Calculated properties

According to r²SCAN+rVV10, β-SrBr2 has a self-trapped hole (STH) binding energy of 0.62 eV, a self-trapped hole (STH) level above Ev of 2.28 eV and a hole polaron hopping barrier of 0.13 eV.
At the r2SCAN level, trigonal Ac1 As2 Cs3 O7 (P3m1, trigonal) shows a self-trapped hole (STH) binding energy of 1.05 eV and a self-trapped hole (STH) level above Ev of 2.41 eV.
At the r2SCAN level, rock-salt NaCl (Fm-3m) shows a self-trapped hole (STH) binding energy of 0.90 eV and a self-trapped hole (STH) level above Ev of 2.90 eV.
At the r2SCAN level, Na2MoO4 (Fd-3m) shows a self-trapped hole (STH) binding energy of 0.64 eV and a self-trapped hole (STH) level above Ev of 1.61 eV.
According to r²SCAN+rVV10, orthorhombic Al1 H1 O2 (Cmc21, orthorhombic) has a self-trapped hole (STH) binding energy of 0.70 eV and a self-trapped hole (STH) level above Ev of 2.91 eV.
According to r2SCAN, rhombohedral K2 O6 Te1 Ti1 (R3, rhombohedral) has a self-trapped hole (STH) binding energy of 1.02 eV and a self-trapped hole (STH) level above Ev of 2.59 eV.
According to r2SCAN, SrCa2Si2O7 (I4/mmm) has a self-trapped hole (STH) binding energy of 0.41 eV and a self-trapped hole (STH) level above Ev of 1.47 eV.
At the r²SCAN+rVV10 level, Ti(HPO3)2 (P-3) shows a self-trapped hole (STH) binding energy of 0.71 eV and a self-trapped hole (STH) level above Ev of 1.98 eV.
According to r2SCAN, orthorhombic O3 Rb1 V1 (Pbcm, orthorhombic) has a self-trapped hole (STH) binding energy of 0.67 eV and a self-trapped hole (STH) level above Ev of 1.62 eV.
According to r2SCAN, tetragonal Cs1 F6 K1 Mg2 (P4/mmm, tetragonal) has a self-trapped hole (STH) binding energy of 1.42 eV and a self-trapped hole (STH) level above Ev of 4.22 eV.
At the r²SCAN+rVV10 level, orthorhombic Bi1 Br4 O4 Y3 (Pmm2, orthorhombic) shows a self-trapped hole (STH) binding energy of 0.30 eV and a self-trapped hole (STH) level above Ev of 1.49 eV.
At the r2SCAN level, rhombohedral F1 Na3 O4 Sc2 (R-3m, rhombohedral) shows a self-trapped hole (STH) binding energy of 0.44 eV and a self-trapped hole (STH) level above Ev of 1.52 eV.